DFT results

r2SCAN+rVV10 run on Ag1 As1 In2 Se2 (I-4m2) finished: computed E_g = 0.00 eV